A neutral cobalt-on-ruthenium antisite (CoRu) (site 1 of 4) in orthorhombic Ru7CoAl8 (Cmmm, No. 65) (32-atom cell, from the pure elements) was studied in DFT (PBEsol), where its formation energy equals 0.06 eV.